Calculations on Ba$_8$Ni$_6$N$_7$ [C2/c] with r2SCAN meta-GGA yield an effective electron mass at 8° to the c direction of 2.3 m0, an effective mass of electrons along the crystallographic b axis of 4.0 m0 and a m$_e$* (8° from a*) of 9.7 m0.